With r²SCAN+D3(BJ), we obtain for C10H2Cl2O2S2 [C2/c] a calculated min. direct gap of 1.012 eV. Calculations on orthorhombic MnTlAgTe2 [F222] with r²SCAN yield an E_form of -0.4 eV atom⁻¹.